First-principles data

LDA predicts that SrNiGe₃ (Fmm2, No. 42) has a density of states within about 0.4 eV of the Fermi energy of 0.341 states/eV per atom. PET-OMAD-S (machine-learned potential) predicts that ZrTi₂VN₄ (R3m, No. 160) has a cell volume per atom of 10 A^3/atom. HSE06 gives ZrCuInAl (Pmmm, No. 47) a formation energy per atom of -0.4 eV atom⁻¹. r2SCAN+SOC gives SrCaMgTe₃ (C2/c, No. 15) a directional harmonic mean hole mass ⟨1/mh*⟩⁻¹ of 0.348 m0. HSE06 predicts that V₂CrFe (Fm3̄m, No. 225) has a lowest q = 0 optical phonon frequency ν_opt (minus sign if imaginary) of 274.7 cm⁻¹. SOGGA11-X predicts that Cd₅HgSe₆ (P31m, No. 157) has a computed minimum direct band gap of 2.933 eV. HSE06 gives CrAuSe₄ (P2/m, No. 10) a cell volume per atom of 23 A^3/atom. PBEsol gives TaWMo₄ (P3̄m1, No. 164) a bulk modulus K of 276 GPa.